DFT results

- KAuCdTe<sub>2</sub> (space group P2/c, monoclinic): PET-MAD-S 1.6 (machine-learned potential) heat of formation -0.66 eV atom⁻¹